First-principles data

compound & space group & system & functional & remark & interaction energy of the pair (negative for attraction) [eV] \\
\hline
Ir$_{14}$PtAl$_3$ & Pm & two solute atoms far from each other & PET-OMat-S (machine-learned potential) & - & 0.132 \\
Hf$_3$Zr$_9$Mo$_3$C$_{13}$F$_2$ & P1 & near pair & DFT-PBEsol & doubtful: the cell, or its vacuum, may be too small for this result & 1.334 \\
Ta5MoIr6 & Cm & middle pair & DFT-PBEsol & doubtful: the reference from which the result counts may be unsound & 0.059 \\
HfW$_2$MoSi$_7$As & Cmmm & two solute atoms far from each other & DFT (r2SCAN) & doubtful & 0.113 \\
Sr$_3$Hf$_3$HO$_8$ & P1 & near pair & HISS & doubtful: it includes the strain energy of another functional's geometry & -1.560 \\
Zn25Cd2 & P1 & middle pair & DFT (r2SCAN) & doubtful: the reference from which the result counts may be unsound & -0.121 \\
SrHf$_{14}$Si$_9$ & Cm & near pair & SevenNet-l3i5 (machine-learned potential) & - & -0.400 \\
Nb2Mo2O9N & Imma & far pair & MS-B86bl & doubtful: it includes the strain energy of another functional's geometry & -0.084 \\
Ta4BiS7 & R-3m & far pair & TM & doubtful: it includes the strain energy of another functional's geometry & -0.061 \\
CdPd8Te6 & P1 & far pair & HSE12s & doubtful: it includes the strain energy of another functional's geometry & 0.104 \\
Rh$_{15}$Ir$_2$Pt$_{19}$ & P$\bar{1}$ & two solute atoms far from each other & HISS & doubtful: it includes the strain energy of another functional's geometry & 0.039 \\
In$_6$Ga$_2$P$_2$As$_5$Te & Cm & near pair & DFT-PBEsol & doubtful & 0.307 \\